Computed values

| Crystal | Case | Method | Remark | Shortest distance from the molecule's N to the surface's W [Å] | Shortest distance from the molecule's Ta to the surface's W [Å] | Shortest distance from the molecule's C to the surface's W [Å] | Elongation of the molecule's most stretched Ta-N bond on adsorption [%] | Net Bader charge of the adsorbed molecule [e] |
|---|---|---|---|---|---|---|---|---|
| pristine W(110) | pentakis(dimethylamido)tantalum adsorbed, 1.13 nm² supercell | r2SCAN+rVV10 | the adsorbed molecule has a nearly broken bond | 2.20 | 2.96 | 2.66 | 24 | -0.85 |